{"formula": "annealed Al-doped Si (Al content 10^19.9 cm⁻³, growth temperature 1200 °C, hydrogen pressure during growth 10^−3.5 bar, annealing temperature 400 °C)", "xc": "HSE (25% exact exchange in Si, 33% in Ge) defect energies in mass action", "remark": "in holes, at the solubility limit", "log10 of the doping limit per cm³": 19.73}